r2SCAN predicts that cubic Ca1 H2 [Fm-3m, #225] (initial structure: Pbcn) has a ΔE relative to the rutile structure of -97.48 meV per atom. r2SCAN+SOC gives InGaPSb [P3m1] a D(E) averaged from about 0.2 eV below to about 0.2 eV above E<sub>F</sub> of 0.101 states/eV per atom.